1. orthorhombic ScNaP2S6 (Fdd2): HSE06 high-frequency relative permittivity 4.04, refractive index (RI) 2.01, birefringence 0.267, sub-bandgap reflectance 0.113, high-frequency polarizability α_∞ 30.5 Å³ per formula unit